Compound  Symmetry  System  Method  Remark  Result
Sr₂HfPbO₆  #123  -  PBEsol  -  lowest optical phonon at the zone centre (negative if imaginary) -91.87 cm⁻¹
Cs₂Fe₃ZrF₁₂  #166  -  PET-OMat-S (machine-learned potential)  -  lowest optical phonon at the zone centre (negative if imaginary) -174.2 cm⁻¹
In2NP  P3m1  -  optB88-vdW  -  lowest optical phonon at the zone centre (negative if imaginary) 58.24 cm⁻¹
tin(II) iodide (SnI₂)  -  nanosheet, lattice parameters set to GeI₂ values  CHGNet 0.3.0 (machine-learned potential)  -  lowest optical phonon at the zone centre (negative if imaginary) 20.95 cm⁻¹
LiCdAuSn  #216  -  PET-OMat-S (machine-learned potential)  -  lowest optical phonon at the zone centre (negative if imaginary) 73.83 cm⁻¹
hcp nickel  -  uniaxial [11̄00] strain of +1.6%  MACE-MPA-0 (machine-learned potential)  -  lowest optical phonon at the zone centre (negative if imaginary) 133.7 cm⁻¹
ReSTe  #160  -  r2SCAN+rVV10  -  lowest optical phonon at the zone centre (negative if imaginary) 113.6 cm⁻¹
Pb₃CdS₄  #47  -  PBE  -  lowest optical phonon at the zone centre (negative if imaginary) -54.83 cm⁻¹
Cd₂HgZn₃S₆  #156  -  Stillinger-Weber (force field)  -  lowest optical phonon at the zone centre (negative if imaginary) 37.16 cm⁻¹
CsKCdSe₂  #115  -  MACE-MPA-0 (machine-learned potential)  -  lowest optical phonon at the zone centre (negative if imaginary) 28.35 cm⁻¹
HfSi₅N₈  #166  -  PBEsol  -  lowest optical phonon at the zone centre (negative if imaginary) 100.6 cm⁻¹; mean electronic relative permittivity 6.327; long-wavelength refractive index (mean over directions) 2.515
Ti₃AlSi  #221  -  PBE  -  lowest optical phonon at the zone centre (negative if imaginary) -84.12 cm⁻¹
platinum disulfide (PtS₂)  -  nanosheet  PBEsol  -  lowest optical phonon at the zone centre (negative if imaginary) 298.3 cm⁻¹
InBNSb  #156  -  PET-MAD-S 1.6 (machine-learned potential)  -  lowest optical phonon at the zone centre (negative if imaginary) 73.59 cm⁻¹
titanium monosilicide (TiSi)  #65  at a pressure of 5 GPa  PBEsol  -  lowest optical phonon at the zone centre (negative if imaginary) 172.4 cm⁻¹
Cd₂ZnTe₃  #119  uniaxial [001] strain of -3%  r2SCAN  -  lowest optical phonon at the zone centre (negative if imaginary) 36.19 cm⁻¹
BO₂N  -  nanosheet, uniaxial ΔL/L0 = -1% along the in-plane direction orthogonal to a shortest lattice vector  rev-vdW-DF2  -  lowest optical phonon at the zone centre (negative if imaginary) 208.8 cm⁻¹
LiTl2Bi3Se6  C2/m  -  PET-OMat-S (machine-learned potential)  -  lowest optical phonon at the zone centre (negative if imaginary) -80.68 cm⁻¹
Mn₆AlGe  #123  -  PET-OMat-S (machine-learned potential)  not the ground state; doubtful: it relaxed to a cell whose proportions differ from the given one's by over 8%  lowest optical phonon at the zone centre (negative if imaginary) 140.1 cm⁻¹
BiNbC₂  #160  -  PBE+D3(BJ)  -  lowest optical phonon at the zone centre (negative if imaginary) 65.66 cm⁻¹
antimony telluride (Sb₂Te₃)  #166  -  CHGNet 0.3.0+D3(BJ) (machine-learned potential)  -  lowest optical phonon at the zone centre (negative if imaginary) 14.29 cm⁻¹
2H delafossite copper indium oxide  -  -1.6% (112̄0) biaxial strain  PET-MAD-S 1.6+D3(BJ) (machine-learned potential)  -  lowest optical phonon at the zone centre (negative if imaginary) 25.83 cm⁻¹
Ba₂SnPbO₆  #87  -  PBEsol  -  lowest optical phonon at the zone centre (negative if imaginary) -29.91 cm⁻¹
cubic indium phosphide  #216  -3% (001) biaxial strain  PBE+D3(BJ)  -  lowest optical phonon at the zone centre (negative if imaginary) 302.9 cm⁻¹